Crystal & Space group & System & Functional & Root-mean-square displacement of Na along one axis at 298 K by a learned potential [Å] \\
\hline
NaRh2As2 & I4/mmm & element: Na & PET-MAD, harmonic, on a structure that the potential relaxed and DFT didn't & 0.172 \\